At the r²SCAN level, the recoil ejection of Al from the surface of O-modified Al(111) (3.6 O nm⁻² added to the bare surface) (surface-normal outward recoil, Al with 6 Al-Al / 2 Al-O bonds to the surface, 0.61 Å below the topmost atom, lateral cell 0.83 nm², 0 K) shows a mean length of its Al-Al bonds to the surface before the kick of 2.84 Å, an average Al-O bond length to the surface before the kick of 1.82 Å, a Bader charge on the kicked Al atom before the kick of 1.35 e, a pre-recoil average Bader net charge of the aluminum atoms bonded to it of 0.20 e and a pre-recoil average Bader net charge of the oxygen atoms bonded to it of -1.74 e.